First-principles data

compound	space group	system	functional	remark	result	measured
calcium nitride	R3̄c	zinc at the calcium position (Zn(Ca)), 1 of 18 replaced	DD-RSH-CAM	-	calculated largest energy gap near the Fermi level 2.026 eV; calculated E_gap (HOMO-LUMO) 2.026 eV	undoped Ca3N2 (α, anti-bixbyite, Ia-3): band gap = 1.55 eV
Ba₄MgIn	P4/mmm	neutral magnesium-on-barium antisite defect (Mg(Ba)) (13-fold site), 24-atom supercell	PBEsol	-	average DOS within approximately ±0.4 eV of the Fermi level 1.053 states/eV per atom	-
LaIrSb	P31m	neutral iridium vacancy (V(Ir)) (next to 6 La and 3 Sb), 27 atoms per supercell, pure elements as reference	PBEsol	-	energy of formation 0.46 eV	-
Ca₃Pd₂In₃Ge	P6̄2m	-	r2SCAN+D3(BJ)-ATM	-	ΔHf -0.67 eV/atom	-
sodium chloride	-	-	PBEsol	-	unit cell dimension a 5.610 angstrom; density 2.198 g/cm^3; mean nearest-neighbour distance 2.805 angstrom; avg. distance from Cl to its 6 NNs 2.805 angstrom	a = 5.63 Å (X-ray diffraction), density = 2.2 g/cm³ (rock salt, 290 K)
molybdenum monoboride	C2/c	magnesium at the molybdenum position (Mg(Mo)), 1 of 14 replaced	r2SCAN	-	energy of substitution 1.03 eV	-
MgLaNi₂Si₂	P3̄m1	(112̄0) surface plane, film 8.2 angstroms in thickness	r2SCAN	-	mean nearest-neighbour distance 2.465 angstrom; height difference between the highest and lowest nuclei in the film 6.529 angstrom; closest atom–atom distance 2.243 angstrom	-
La2RuRhGe4	Pm	-	PBEsol	-	calculated Eg 0.00 eV	-
Au₁₂AgZn₃	P4/mmm	neutral gold vacancy (V(Au)) (site 2 of 5), 32-atom supercell	OFR2	-	average DOS within approximately ±0.4 eV of the Fermi level 0.289 states/eV per atom	-
CaAuZn₂	Cmcm	(010) surface plane, film 9.9 angstroms in thickness	PBEsol	doubtful	average DOS within approximately ±0.2 eV of the Fermi level 0.570 states/eV per atom	-
Cd₄Hg₃S₆Se	Cm	-	HSE06	-	calculated largest energy gap near the Fermi level 1.122 eV; calculated E_gap (HOMO-LUMO) 1.122 eV	-
cadmium chloride	-	neutral chlorine vacancy (V(Cl)) in a sheet, 36-atom supercell	HSE06	doubtful	ionization potential (IP) 5.87 eV	-